formula & symmetry & system & method & remark & surface energy σ [J/m²] \\
\hline
SmCaSi2 & Pmmn, no. 59 & (001) surface & DFT (r2SCAN) & - & 0.6 \\
WGe2 & I4/mmm & (110) surface & r2SCAN+rVV10 & - & 2.2 \\
cubic perovskite NiCaH3 & - & (110) surface, another cut, no spin & r2SCAN+rVV10 & - & 1.3 \\
AgY & Pm-3m, no. 221 & (100) surface & DFT (r2SCAN) & - & 1.3 \\
L10 AuCu & P4/mmm, no. 123 & (001) surface & DFT (PBE) & - & 1.2 \\
Mg2BaGe2 & I4/mmm, no. 139 & (114) surface & DFT (r2SCAN) & - & 0.8 \\
PtBaNa & F-43m, no. 216 & (331) surface & DFT (PBE) & - & 0.4 \\
BeWN2 & P63mc & (10-13) surface & DFT (r2SCAN) & may be polar & 2.9 \\
Pt4PdMg3 & Pbam, no. 55 & (041) surface & DFT (r2SCAN) & - & 1.5 \\
ThYN2 & I41/amd, no. 141 & (105) surface & DFT (r2SCAN) & - & 1.4 \\
RhOF & P21/c & (10-1) surface & DFT (r2SCAN) & - & 1.3 \\
dihafnium selenide & P63/mmc, no. 194 & (0001) surface & DFT (r2SCAN) & - & 1.3 \\